At the AM05 level, LuYAl2O6 in P4/mmm shows a calculated E_gap of 2.90 eV.
According to PBEsol, Pb4C3Ge in P-4m2 (+2% biaxial strain in the (001) plane) has a calculated E_gap of 0.00 eV.
Experimentally, unstrained SiO2 (quartz, P3121) has a band gap of 9.0 eV (approximate). According to HSE06@PBE, α-quartz SiO2 in P3221 (+2% biaxial strain in the (0001) plane, other dimensions held) has a calculated E_gap of 7.56 eV.
At the HSE06@PBE level, SnGe₄SeTe₄ in Cm, #8 (+2% biaxial strain in the (010) plane, other dimensions held) shows a calculated E_gap of 0.71 eV.
At the PBE level, Zn5S3SeTe in R3m shows a calculated E_gap of 0.20 eV.
At the GW (G₀W₀@PBE) level, Ga₃InSe₂S₂ in P3m1, #156 shows a calculated E_gap of 1.83 eV.
At the PW91 level, Al₄NiRhRu₂ in R3̄m, #166 (-2% uniaxial strain along [0001]) shows a calculated E_gap of 0.00 eV.
According to HSE06, rhombohedral ZrPbO₃ in R3m, #160 has a calculated E_gap of 4.17 eV.